First-principles data

[TASK on r2SCAN geometries] InP (F-43m), intrinsic stacking fault on (111), under 3% tensile strain along the plane's normal, counting the work against that constant stress, repeated every 49 Å (remark: not checked against measurements; a shift away from the gap comes only from the repetition): calculated BGN = -0.004 eV, VBM shift relative to the perfect crystal = 0.006 eV, CBM shift relative to the perfect crystal = 0.010 eV